crystal & space group & system & method & remark & lowest zone-center optical phonon frequency (negative if imaginary) [cm⁻¹] \\
\hline
ordered Ge0.75Si0.25 & C2/m & biaxial ε∥ = -3%, (001) plane & PET-MAD-S 1.6 (machine-learned potential) & - & 67.22 \\
hcp Y & P63/mmc & -0.75% uniaxial strain along [11-20] & DFT-LDA & - & 84.99 \\
Ge3Sb4 & Fd-3m & - & optB88-vdW & - & -44.95 \\
ordered HgS0.5Se0.5 & P-4m2 & -0.5% [001] uniaxial strain & DFT (PBEsol) & - & 19.32 \\
MgHf2Zr & Pmm2 & - & SevenNet-0 (machine-learned potential) & - & 21.23 \\
ordered Si0.5Ge0.5 & R-3m & biaxial ε∥ = +3%, (10-10) plane & DFT (PBE) & - & 88.89 \\
rhombohedral GeTe & - & biaxial ε∥ = +0.8%, (11-20) plane & DFT (PBEsol) & - & 79.27 \\
HfAg3C & Pm-3m & - & MACE-MPA-0 (machine-learned potential) & - & -120.2 \\
NaLaZr2O6 & Pmm2 & - & DFT (PBE) & - & 51.14 \\
Sn4C3Ge & P-4m2 & - & r2SCAN meta-GGA & - & 59.31 \\
GeSnO3 & Pm-3m & - & DFT (PBEsol) & - & -240.5 \\
Cu2PF & P-4m2 & - & DFT (PBE) & - & -36.67 \\
ordered Cd0.25Mg0.75S0.5Se0.5 & P3m1 & - & PET-OMAD-S (machine-learned potential) & - & 34.27 \\
Pb6SSe2Te3 & C2/m & - & PET-OMAD-S (machine-learned potential) & - & 32.81 \\
Al4Ga3As7 & R3m & - & MACE-MPA-0 (machine-learned potential) & - & 35.67 \\
Au3Sn & Pm-3m & - & PET-OMat-S (machine-learned potential) & - & 31.68 \\
hcp Ti & - & +1% [1-100] uniaxial strain & MEAM (force field) & - & 170.7 \\
WS2 & - & two-dimensional crystal, isotropic in-plane strain of +1.6% & WC & - & 288.9 \\
ordered In0.5Ga0.5S & P-6m2 & biaxial ε∥ = +3%, (0001) plane & PBE+D3(BJ) & doubtful & 27.07 \\
ordered Sn0.1Si0.9 & I-4m2 & - & PET-OMAD-S (machine-learned potential) & - & 60.44 \\
InAlTe3 & P63/mmc & - & PET-OMat-S (machine-learned potential) & - & -80.87 \\
ordered Nb0.5Ta0.5MoSi2 & Pmmm & - & PET-MAD-S 1.6 (machine-learned potential) & - & -118.7 \\
Mn3NiAs & P4/mmm & - & PET-OMat-S (machine-learned potential) & not the ground state & -146.5 \\
Cs2PdC2 & P-3m1 & - & PET-OMat-S (machine-learned potential) & - & 25.06 \\